Simulation summary

alpha-quartz GeO2 (P3121), Y on Ge's site next to Y on Ge's site, charge -1, spin 1/2, about C1 symmetry, nucleus: Ge with 4 O at 1.73 to 1.77 Å, 2.81 Å from the atom with the most spin; PBEsol on HSE06 geometries (remark: this charge is never the stable one); CQ(⁷³Ge): -24.0 MHz; net unpaired spin inside the atomic Voronoi polyhedron: -0.002 electrons